Computed values

MoPd$_{6}$Al (P4/mmm) / r²SCAN+rVV10 / magnetic moment per atom 0.1 μB per atom